DFT results

crystal, space group, measured, functional, result
K₂PbI₂F₂, I4/mmm, -, optB86b-vdW, density 4.51 g/cm³; energy above competing phases 47 meV/atom
KBO₂ (potassium metaborate), R-3c, density 2.3 g/cm³ (298 K), r2SCAN, density 2.40 g/cm³; energy above competing phases -49 meV/atom; cohesive energy 5.65 eV/atom